{"compound": "Mn2Fe2Co3", "space_group": "Imm2", "system": "(100) surface plane, 3.6 Å thick film", "method": "r2SCAN meta-GGA", "total magnetic moment per atom [μB per atom]": 2.61}
{"compound": "Cu2SnTe3", "space_group": "Cm", "system": "I-for-Te substitution (next to 3 Cu and 1 Sn), substituted fraction x = 1/15", "method": "r2SCAN meta-GGA", "cell length a [Å]": 7.507, "lattice parameter b [Å]": 13.10, "lattice parameter c [Å]": 4.346, "average bond length at the dopant site (4 nearest neighbors) [Å]": 2.809, "relative change in mean atomic volume [%]": 1.269}
{"compound": "CoI3", "space_group": "C2/m", "system": "sheet, 3 layers", "method": "revTPSS", "calculated direct band gap [eV]": 0.869}
{"compound": "Mg4LaY", "space_group": "F-43m", "system": "Hf-for-Y substitution, substituted fraction x = 1/8", "method": "rVV10", "DOS within ~0.4 eV of E_F [states/eV per atom]": 1.073}